First-principles data

According to DFT-PBE, InGaAsSb (space group R3m) has a cell volume per atom of 29.8 Å3/atom.
At the DFT-PBEsol level, Zr₃N₂ (space group #167) shows a cell volume per atom of 14.1 Å3/atom.